DFT results

[r2SCAN + spin-orbit coupling] VNiRhGa in I-4m2: orbital magnetic moment of vanadium with spins along c = 0.007 Bohr magnetons, orbital magnetic moment of nickel with spins along c = 0.022 Bohr magnetons, orbital moment μL of Ni for spins parallel to the a axis = 0.014 Bohr magnetons
[r2SCAN + spin-orbit coupling] CrRh4CuGa2 in P4/mmm: orbital moment μL of Cr for spins parallel to the a axis = 0.001 Bohr magnetons, orbital magnetic moment of chromium with spins along c = 0.005 Bohr magnetons
[r2SCAN + spin-orbit coupling] YCrCl6 in C2: local orbital moment on Cr with [0.27 0 1] as the spin quantisation axis = -0.016 Bohr magnetons
[r2SCAN + spin-orbit coupling] CoIrPd in Pmmn: orbital moment μL of Co for spins parallel to the a axis = 0.088 Bohr magnetons, orbital moment μL of Pd for spins parallel to the a axis = 0.017 Bohr magnetons, orbital magnetic moment of palladium with spins along the b axis = 0.024 Bohr magnetons
[r2SCAN + spin-orbit coupling] MnPt7Ge2Bi2 in I4/mmm: orbital magnetic moment of manganese with spins along c = 0.039 Bohr magnetons, orbital magnetic moment of germanium with spins along c = -0.002 Bohr magnetons, orbital moment μL of Mn for spins parallel to the a axis = 0.024 Bohr magnetons, orbital moment μL of Ge for spins parallel to the a axis = 0.004 Bohr magnetons
[r2SCAN + spin-orbit coupling] Ag2MnAsSe4 in I-4: orbital magnetic moment of manganese with spins along c = 0.020 Bohr magnetons, orbital magnetic moment of selenium with spins along c = 0.010 Bohr magnetons, orbital moment μL of Mn for spins parallel to the a axis = 0.016 Bohr magnetons, orbital moment μL of Se for spins parallel to the a axis = 0.010 Bohr magnetons
[r2SCAN + spin-orbit coupling] BaRh in R-3m: orbital magnetic moment of barium with spins along c = 0.002 Bohr magnetons, orbital magnetic moment of rhodium with spins along c = 0.062 Bohr magnetons, orbital moment μL of Ba for spins parallel to the a axis = 0.002 Bohr magnetons, orbital moment μL of Rh for spins parallel to the a axis = 0.066 Bohr magnetons
[r2SCAN + spin-orbit coupling] potassium iron(III) pyrophosphate in P21/c: local orbital moment on Fe with [1 0 0.48] as the spin quantisation axis = 0.013 Bohr magnetons, orbital moment μL of Fe with magnetisation parallel to [1 0 −3] = 0.013 Bohr magnetons